DFT results

Task: estimate the rev-vdW-DF2 result for Al(acac)(CH3)2 adsorbed on Mo(110) (acac: acetylacetonate) (remark: this method missed its lab check; some starts fell apart, so it may be short-lived).
Answer: adsorption energy, with more negative values meaning stronger binding -2.98 eV and E_f (vs. Al(s), CH4(g), H2O(g), H2(g)) 1.69 eV

Q: What does RPBE-D3//r²SCAN+rVV10 give for CoCp2 adsorbed on amorphous HfO2 with 6.7 OH per nm² (coverage 0.84 per nm², intact) (remark: not checked against measurements; one small patch, and a learned potential made the glass)?
A: The E_ad (negative values indicate attraction to the surface) is -1.09 eV.

Q: What does HSE06-D3//r²SCAN+rVV10 give for atomic H adsorbed on amorphous SiO2 with 4.1 OH per nm² (coverage 0.69 per nm²) (remark: the same calculation in r2SCAN+rVV10 missed its lab check; one small patch, and a learned potential made the glass; the surface is metastable, as it has a lower form)?
A: The E_ad (negative values indicate attraction to the surface) is -0.06 eV and the binding energy relative to ½ H2 (negative = more stable than ½ H2) is 2.20 eV.

Q: What does ωB97M-V//r²SCAN+rVV10 give for HfCp(NMe2)3 adsorbed on amorphous Si3N4 with 4.3 NH2 and 4.3 NH per nm² (associative (non-dissociative) adsorption at 0.86 nm⁻²) (remark: not checked against measurements; one small patch, and a learned potential made the glass; the surface is metastable, as it has a lower form)?
A: The E_ad (negative values indicate attraction to the surface) is -1.15 eV.

Q: What does r²SCAN+rVV10//rev-vdW-DF2 give for CH3I adsorbed on the silicon-terminated (021) face of the C49 polymorph of TiSi2 (a axis shortest, b axis longest) (remark: the same calculation in rev-vdW-DF2 missed its lab check)?
A: The adsorption energy, with more negative values meaning stronger binding is -0.54 eV and the formation energy E_f with respect to gaseous CH4, HI and H2 is 0.19 eV.

Task: estimate the rev-vdW-DF2//r²SCAN+rVV10 result for acetic acid adsorbed on GaN(0001), with OH on three in four of the top Ga atoms and H2O on the rest (associative (non-dissociative) adsorption at 0.95 nm⁻²) (remark: not checked against measurements; the slab has an unscreened polarization field; the surface is metastable, as it has a lower form).
Answer: E_ad (negative values indicate attraction to the surface) -0.77 eV

Task: estimate the RPBE-D3//r²SCAN+rVV10 result for OH adsorbed on fluorinated bixbyite Y2O3(111), with 3.1 bridging F per nm² (coverage 0.52 per nm², intact) (remark: not checked against measurements; the gap nearly closes, so it's sensitive to the cell and method; a bond of the surface opens).
Answer: E_ad (negative values indicate attraction to the surface) -1.89 eV

Q: What does ωB97M-V//r²SCAN+rVV10 give for Si(100)-(2×1) with one Cl on each dimer atom and adsorbed SiBr4 (associative (non-dissociative) adsorption at 0.85 nm⁻²) (remark: not checked against measurements)?
A: The E_ad (negative values indicate attraction to the surface) is -0.39 eV.

Task: estimate the HSE06-D3//r²SCAN+rVV10 result for HfCl4 on alpha-Al2O3(0001) bearing 5.1 singly coordinated OH and 5.1 bridging OH per nm² (associative (non-dissociative) adsorption at 0.73 nm⁻²) (remark: not checked against measurements; a bond of the surface opens).
Answer: E_ad (negative values indicate attraction to the surface) -2.16 eV

Task: estimate the rev-vdW-DF2 result for Si-terminated HfSi(210) (lattice constants b < c < a) with adsorbed O2 (remark: this method missed its lab check; some starts fell apart, so it may be short-lived).
Answer: adsorption energy, with more negative values meaning stronger binding -2.86 eV and reaction energy of formation from gaseous H2O and gaseous H2 1.99 eV

Q: What does vdW-DF2 give for W(NtBu)2(NMe2)2 adsorbed on bare NiSi(010), in the setting Pnma, whose b is the shortest axis (coverage 0.44 per nm², intact) (remark: not checked against measurements; partly dissociated, with a bond stretched by over 18%; the thin slab distorts; the surface is metastable, as it has a lower form)?
A: The E_ad (negative values indicate attraction to the surface) is -1.20 eV.

Q: What does RPBE//rev-vdW-DF2 give for PhEt adsorbed on Ru(10-15) (PhEt: ethylbenzene) (remark: the same calculation in rev-vdW-DF2 missed its lab check)?
A: The adsorption energy, with more negative values meaning stronger binding is -0.75 eV and the reaction energy of formation from gaseous CH4 and gaseous H2 is 7.73 eV.